First-principles data

Task: estimate the DD-RSH-CAM result for Li in an interstitial position (Liᵢ) in As₂Se₃ (#12) (remark: this charge state isn't settled).
Answer: nearest-neighbour Li–Se distance, charge state -1 2.67 Å